Calculated properties

## BaAgAlF6 (space group P312)
r2SCAN results
remark: has imaginary modes
ε∞: 2.17
optical index n: 1.47
linear birefringence: 0.025
below-gap reflectance: 0.037
electronic polarizability: 9.79 Å³ per formula unit
highest infrared-active longitudinal optical mode frequency: 641 1/cm

## neodymium(III) arsenate (space group I41/a, #88)
HSE06 results
ε∞: 3.54
optical index n: 1.88
linear birefringence: 0.024
below-gap reflectance: 0.094
electronic polarizability: 8.35 Å³ per formula unit

## KAgSe (potassium silver selenide) (space group P4/nmm, #129)
HSE06 results
ε∞: 5.20
optical index n: 2.28
linear birefringence: 0.213
below-gap reflectance: 0.152
electronic polarizability: 10.6 Å³ per formula unit

## Ca3Mn2O7 (space group Cmc21)
r2SCAN+U and PBEsol+U results
ε∞: 7.13
ε_ion: 18.0
optical index n: 2.67
linear birefringence: 0.235
below-gap reflectance: 0.207
electronic polarizability: 21.3 Å³ per formula unit